bare Si(100) p(2×2) surface with tilted dimers, surface Si atom (bonded to 3 Si, and to Cl of the adsorbate; 0.3 Å below the adsorbate-free surface's top heavy atom; one of 2 alike) beside reacted MoOCl4 (split into Cl2MoO (on Si) and 2 × Cl (on Si)), coverage 0.85 per nm² by PBEsol ΔSCF on r2SCAN+rVV10 geometries (remark: its lab check passed, but had no case like this; other products may be lower) → binding energy Eb of the silicon 2p3/2 level with respect to the vacuum level of the surface without adsorbates (calibrated to one measured line) 105.14 eV, Si 2p3/2 chemical shift referenced to the substrate's own Si 2p3/2 line 0.80 eV
amorphous SiO2 with 4.1 OH per nm², Si atom (in F2Si; bonded to 2 F, and to O and Si of the surface) of reacted SiF2 (inserted into a surface Si-O bond), coverage 0.69 per nm² by r2SCAN ΔSCF on r2SCAN+rVV10 geometries (remark: its lab check passed, but had no case like this; one small patch, and a learned potential made the glass; the surface is metastable, as it has a lower form; other products may be lower) → binding energy Eb of the silicon 2p3/2 level with respect to the vacuum level of the surface without adsorbates (calibrated to one measured line) 108.50 eV, Si 2p3/2 chemical shift referenced to the substrate's own Si 2p3/2 line -0.36 eV, initial-state component of the Si 2p3/2 binding energy shift with respect to the substrate line -0.55 eV, core-hole screening contribution to the Si 2p3/2 BE shift relative to the substrate signal 0.19 eV
bare NiSi (010) substrate (Pnma axes, b < a, c), surface Si atom (bonded to 4 Ni and Si, and to Al of the adsorbate; 0.1 Å above the adsorbate-free surface's top heavy atom; one of 2 alike) beside reacted AlHMe2 (split into CH4Al (on Ni and Si) and CH3 (on Si)), coverage 0.89 per nm² by PBEsol ΔSCF on r2SCAN+rVV10 geometries (remark: its lab check passed, but had no case like this; the thin slab distorts; the surface is metastable, as it has a lower form; other products may be lower) → Fermi-referenced Si 2p3/2 XPS binding energy calibrated to a single measured peak 99.02 eV, Si 2p3/2 chemical shift referenced to the substrate's own Si 2p3/2 line -0.74 eV